Within DD-PBE0 on HSE06 geometries, Rh on Si's site in 4H-SiC (P63mc) (4H polytype, charge -1, spin 1, on the hexagonal site of Si, about Cs symmetry, nucleus: C with 3 Si at 1.83 Å and 1 Rh at 2.08 Å, 2.08 Å from the atom with the most spin) (remark: the ground state is unsure) is found to have an isotropic ¹³C hyperfine coupling constant of 17.3 MHz, a b(¹³C) (where A∥ = a + 2b) of 6.77 MHz and a local spin population from Voronoi analysis of 0.175 electrons.

Al on C's site next to interstitial C in C (Fd-3m) (charge -2, spin 1/2, about Cs symmetry, nucleus: C with 4 C at 1.43 to 1.60 Å, 2.25 Å from the atom with the most spin, mean of 2 alike) was studied in PBEsol on HSE06 geometries, where its isotropic ¹³C hyperfine coupling constant equals 32.2 MHz, its b(¹³C) (where A∥ = a + 2b) equals 3.17 MHz and its local spin population from Voronoi analysis equals 0.028 electrons.